Calculated properties

compound  space group  system  theory  remark  result
gas-phase electron–GaHF collision process yielding the GaH⁺ fragment ion, a neutral F atom and 2 free electrons  -  -  B2GP-PLYP-D3(BJ)//ωB97X-D3(BJ)  not checked against measurements  0 K thermochemical limit for the reaction 12.41 eV
α-cristobalite SiO2(101) with a single-silanol density of 4.9 nm⁻²  -  gain peak (mostly the O-H stretch of weakly hydrogen-bonded OH bonded to Si) in the infrared difference spectrum (after less before, reacting groups only, field normal to the surface, 20 cm-1 line width) of the step O-H* + Si(nPr)Cl3 → O-SiCl3* + C3H8, cell area 1.6 nm²  r²SCAN+rVV10  not checked against measurements; the product may have lower forms  IR intensity gained per cell (single-line equivalent at equal height) 83 km/mol
hexagonal close-packed ruthenium  -  r2SCAN-relaxed structure  PBEsol + Boltzmann transport with a constant mean free path  not checked against measurements  three-axis average of the transverse orbital MR at a field-mean free path product of 100 T nm 0.42 %; three-axis average of the transverse orbital MR at a field-mean free path product of 1000 T nm 15 %; longitudinal orbital MR ratio [ρ(B) − ρ(0)]/ρ(0) at Bℓ = 100 T nm, three-axis mean 0.092 %; longitudinal orbital MR ratio [ρ(B) − ρ(0)]/ρ(0) at Bℓ = 1000 T nm, three-axis mean 2.8 %
SiMe3Cl adsorbed on bare amorphous InGaZnO4  -  coverage 0.86 per nm², reacted: split into SiC3H9 (on O) and Cl (on Zn), 1 Si-Cl bond opened  r²SCAN+rVV10  not checked against measurements; one small patch, and a learned potential made the glass; other products may be lower  E_ads for reactive adsorption from the gas phase (negative if exothermic) -2.76 eV
YAG (YAG)  Ia-3d  P atom occupying an O lattice site (P(O))  DFT (r2SCAN)  -  shortest P–Al bond length, q = 0 2.15 Å; phosphorus displacement from the lattice site in the 0 charge state 0.37 Å; shortest P–Al bond length, q = -1 2.11 Å; phosphorus displacement from the lattice site in the -1 charge state 0.34 Å
diamond cubic silicon  Fd-3m  Os interstitial defect (Os(i)), charge 0, spin 1, about Td symmetry, nucleus: Si with 4 Si at 2.35 to 2.39 Å and 1 Os at 2.71 Å, 2.71 Å from the atom with the most spin, mean of 6 alike  PBEsol on HSE06 geometries  -  atomic spin population (Voronoi partitioning) 0.025 electrons
CHC(CF3)O* dissociation to CC(CF3)O* + H* at the (111) surface of iridium  -  -  rev-vdW-DF2  -  breaking C-H bond distance at the TS 1.54 Å; modulus of the imaginary harmonic frequency of the transition structure on a rigid slab 892 cm⁻¹; net adsorbate charge at the transition state from Bader analysis -0.74 e; zero-point energy correction to the forward activation energy -0.18 eV
molybdenum disilicide (MoSi2)  I4/mmm  Zn in solid solution, rich limits from the elemental reference phases or the onset of spontaneous vacancy formation, neglecting secondary compound phases  PBEsol on r²SCAN geometries  not checked against measurements; may not be converged with the cell's size; this route is in doubt  Mo-rich equilibrium activation enthalpy of interstitial diffusion, with its most stable site as the zero of energy 6.93 eV; Si-rich equilibrium activation enthalpy of interstitial diffusion, with its most stable site as the zero of energy 6.03 eV
gas-phase reaction Al(N(CH3)2)2(acac) → Al(N(CH3)2)(CH3N)(acac) + CH3  -  acac: acetylacetonate  CCSD(T)//PBE0-D3(BJ)  not checked against measurements  ΔH_rxn at 298 K 363.0 kJ mol⁻¹
Ni at the Σ3 (111)[1-10] symmetric tilt grain boundary in bcc W  -  interstitial, 2.87 solute atoms per nm²  LAK + Landauer transport  the same calculation in r2SCAN missed its lab check on pure metals' clean boundaries; may not be converged  solute-induced increase in specific grain boundary resistance -0.46 fΩ m²; resistance-area product 1.22 fΩ m²; mean electron reflectance 47.2 %; G/A (Landauer) 0.3885 ×10¹⁵ S/m²
aqueous-phase scission of the indium–nitrogen bond in In(OH)F(H2O)-NHIn(OH)2(H2O) (a molecular model for InN) by the F⁻ ion  -  pathway with the entering group first bound to the metal, at 1 M etchant with 3 more explicit waters  ωB97M-V/C-PCM//B3LYP-D4  this method missed its lab check; includes the metal's uptake of water; the metal may hold too few waters; forms with a further bridge, which can be much lower, were left out  G(reactant complex) − G(separated reactants) at 25 °C -28.5 kJ mol⁻¹; relative Gibbs energy of TS1 (In-F formation, 25 °C, separated reactants taken as zero) -10.3 kJ mol⁻¹; ΔG(INT) relative to isolated reactants (bond unbroken, new metal-bound group other than H₂O, T = 25 °C) -65.3 kJ mol⁻¹; Gibbs energy at 25 °C of the second transition state, where the indium–nitrogen bond breaks, referenced to infinitely separated reactants 4.6 kJ mol⁻¹; free energy of the product complex with respect to the isolated reactants at 25 °C -49.6 kJ mol⁻¹
surface reaction MoO(NH)Cl3(ads) → MoO(HCl)NCl2(ads) on Mo/N-terminated β-Mo2N(001)  -  -  harmonic transition-state theory on rev-vdW-DF2  this method missed its lab check on barriers; no saddle was found on the path  log10 of the forward rate constant in s⁻¹ at 200 °C -0.2; log10 of the forward rate constant in s⁻¹ at 300 °C 2.5; log10 of the forward rate constant in s⁻¹ at 400 °C 4.3
aqueous-phase Si-H cleavage reaction between HF and the SiH2(SiH3)-H cluster representing silicon  -  3 more waters included explicitly, 1 mol dm⁻³ etchant, proceeds directly with no adduct  ωB97M-V/C-PCM//B3LYP-D4  this method missed its lab check; the change with temperature is unreliable  base-10 logarithm of the per-bond Eyring rate in s⁻¹ at 80 °C and an etchant concentration of 1 mol L⁻¹ -2.7
amorphous mixed oxide of indium, gallium and zinc in the atomic proportions 1:3:6  -  Zn atom (bonded to 4 O; 2.51 Å from the defect) at interstitial H (charge -1; as a hydroxyl; nearest metals Zn at 2.5 Å, Zn at 2.6 Å, In at 2.7 Å, Ga at 3.0 Å and Zn at 3.0 Å)  DFT (r2SCAN)  not checked against measurements; a learned potential made the glass; it may ionize in a larger cell; metals trap two of the electrons, and in HSE06 such forms are almost never as stable as charge +1; includes a lasting rearrangement of the glass; without the cell's charged background, about 0.2 eV higher per unit of positive charge; with the core hole its sign may differ  Zn 1s binding energy shift in the initial-state approximation, relative to the Zn mean in the pristine film -0.02 eV; Zn 1s BE shift (initial state only, same atom, defective minus pristine) 0.20 eV
3C-SiC  -  Er on C's site, charge +3, Er relaxed off the site, like an interstitial beside a vacancy  DFT (PBEsol)  from a small supercell, whose images affect the defect strongly  smallest eigenvalue of the on-site force-constant matrix of Er 6.8 eV/Å²; on-site force constant of Er along the intermediate principal axis 17.1 eV/Å²; on-site force constant of Er along the stiffest direction 29.7 eV/Å²
Ti_Co defect 3.0 Å beneath the Co/Si-terminated (100) surface of CoSi  -  -  rev-vdW-DF2  this method missed its lab check on pure metals  energy of the impurity at this site relative to the same kind of site 4.3 Å deep (negative means more stable here) -0.55 eV
single F-for-Si substitution 3.1 Å beneath the terminating Ni layer of δ-Ni2Si(100)  -  axis convention b < a < c  r²SCAN+rVV10 on rescaled rev-vdW-DF2 geometries  the same calculation in rev-vdW-DF2 missed its lab check on pure metals  energy of the impurity at this site relative to the same kind of site 3.5 Å deep (negative means more stable here) 0.19 eV
electron-induced dipolar dissociation of gaseous CF2Br into F⁻ and CFBr⁺  -  -  CCSD(T)//ωB97X-D3(BJ)  not checked against measurements  0 K thermochemical limit for the reaction 10.46 eV
hydroxylated m-ZrO2(001) (7.5 bridging OH nm⁻²)  -  reaction O-H* + HfCl4 → O-HfCl3* + HCl (first ligand exchange), 1.07 nm² surface cell  r²SCAN+rVV10  -  zero-point energy correction to the adsorption energy before reaction 0.03 eV; ZPE correction to the reaction energy, separated reactants → separated products -0.09 eV
LaIr3B2  P6/mmm  r2SCAN-relaxed structure  LAK + Boltzmann transport with a constant mean free path  the same calculation in r2SCAN missed its lab check; so anisotropic that a polycrystal's value can lie far from the mean  Hall carrier concentration n_H at 295 K (from the magnitude of the mean R_H) 2.40 ×10²² cm⁻³; Hall mobility per nm of mean free path at 295 K 1.34 cm²/(V s)
CH3C(CH2)CH3 adsorbed on RhAl(110) exposing both Al and Rh atoms  -  -  optB88-vdW//rev-vdW-DF2  the same calculation in rev-vdW-DF2 missed its lab check  surface binding energy of the adsorbate, E_b (negative if bound) -0.89 eV; formation energy w.r.t. CH4(g) + H2(g) 2.38 eV
Au adatom on free-standing graphene with a divacancy having 4 edge C atoms substituted by O  -  -  RPBE on r²SCAN+rVV10 geometries  not checked against measurements  E_b for penetration through the sheet, from the landing site 2.09 eV
amorphous mixed oxide of indium, gallium and zinc in the atomic proportions 3:1:1  -  O atom (bonded to 1 In, 1 Ga and 1 Zn at 1.87 to 2.10 Å), undefected host, quenched structure no. 4  DFT (r2SCAN)  such values missed their lab check; a learned potential made the glass  electric quadrupole coupling constant C_Q of the O-17 nucleus 4.22 MHz; quadrupolar asymmetry parameter η_Q 0.25
amorphous mixed oxide of indium, gallium and zinc in the atomic proportions 3:1:2  -  O atom (of a hydroxyl; neighbours In at 2.13 Å (which has 5 O), In at 2.16 Å (6 O); H at 0.973 Å; 0.97 Å from the defect) at interstitial H (charge +1; as a hydroxyl; nearest metals In at 2.6 Å, In at 2.7 Å, Ga at 2.9 Å, In at 3.0 Å and Ga at 3.1 Å)  HSE06 ΔSCF on r²SCAN geometries  a learned potential made the glass; without the cell's charged background, about 0.2 eV higher per unit of positive charge  O 1s core-level shift (CLS) from the mean O binding energy in the pristine film 1.85 eV
CH3 adsorbate on the Al termination of θ-CuAl2(001) with an existing chlorine adlayer of 9.6 atoms nm⁻²  -  surface cell area 1.46 nm²  rev-vdW-DF2  the surface itself rearranges; an adsorbed state may be short-lived; the layer has a lower arrangement that the search missed; may include a further rebuilding of the surface  nearest-neighbour C_ads–Al_surf distance 1.97 Å; carbon–hydrogen bond length in the adsorbate 1.10 Å
cobalt (Co)  P6_3/mmc  Ta substituting for Co at the basal ⟨a⟩ edge dislocation, b = 1/3⟨11-20⟩, line direction ⟨1-100⟩, slip plane (0001), one defect per 8.7 Å of dislocation line  RPBE  -  shortest interatomic distance to Ta in the bulk crystal 2.58 Å; Löwdin partial charge of Ta in bulk material -0.17 e; Hirshfeld moment on the Ta atom in the bulk crystal 0.53 μ_B
layer of SiO2 on top of Si3N4  -  Si atom (bonded to 3 N at 1.76 to 1.82 Å and 1 Si at 2.38 Å; 1.6 Å from the defect's centre; 6.0 Å into the amorphous Si3N4 from the interface) at an N vacancy (charge -1; 4.6 Å into the amorphous Si3N4 from the interface) in a stack  r²SCAN ΔSCF on HSE06 geometries  atoms' shifts narrowly missed their lab check; one small model of the interface; the frozen core made Si's shifts 12% too large in test molecules  Si 2p binding energy shift relative to the average inside the defect-free amorphous Si3N4 -1.17 eV
Na-Y co-doped wurtzite ZnO with 8.33% Na and 8.33% Y on the cation sites  -  zero stress, one Zn40Na4Y4O48 special quasirandom structure (SQS), single-domain  hybrid DFT (HSE06)  the same calculation in r2SCAN+rVV10 missed its lab check  piezoelectric modulus d33 19.5 pm/V; piezoelectric modulus d31 -8.6 pm/V; piezoelectric modulus d15 -11.0 pm/V; d33,f with in-plane substrate clamping, along c 9.21 pm/V
a-Si:H with C_H = 10 at.% (simulation cell: H12Si108)  -  reaction Si-Si + H2O → Si-OH + H-Si of one molecule with one Si-Si bond, one typical site, d(Si–Si) = 2.37 Å, attacked Si bound to 4 Si, leaving Si to 4 Si, ∠(attacked–leaving–neighbor) = 90°, 96°, 116°  rev-vdW-DF2 on r²SCAN+rVV10 geometries  not checked against measurements; a learned potential made the glass; some cells of the glass have a lower form  ΔE(free molecule + empty glass → pre-reaction complex) 1.33 eV
Pd2B  Pnnm  structure optimized with r2SCAN, axes chosen so that b > a > c  LAK  -  specific Sharvin conductance, (111) plane 0.547 ×10¹⁵ S/m²
single Mo adatom at a close-packed step on Mo(110) with Al in every other edge site  -  -  DFT (PBEsol)  the adatom is metastable, as it's lower once it enters or rearranges the surface; the added element's arrangement is assumed  relative energy of the lower-edge step site (terrace = 0) -0.710 eV
electron-induced dipolar dissociation of gaseous POF3 into F⁻ and POF2⁺  -  -  CCSD(T)//ωB97X-D3(BJ)  not checked against measurements  0 K thermochemical limit for the reaction 12.76 eV